DFT results

compound, symmetry, case, method, remark, N↑ − N↓ in the atom's Voronoi cell [electrons]
diamond cubic Si, Fd-3m, "interstitial vanadium (V, which isn't a vacancy), charge 0, spin 5/2, about Td symmetry, nucleus: Si with 4 Si at 2.35 to 2.40 Å and 1 V at 2.72 Å, 2.72 Å from the atom with the most spin, mean of 6 alike", r²SCAN on HSE06 geometries, the ground state is unsure, 0.092
4H-SiC, -, "P substituting for Si next to O substituting for C, 4H polytype, charge +2, spin 1/2, on the hexagonal site of C and the quasi-cubic site of Si, about Cs symmetry, nucleus: Si with 4 C at 1.87 to 1.91 Å, 2.91 Å from the atom with the most spin", DD-PBE0 on HSE06 geometries, -, 0.027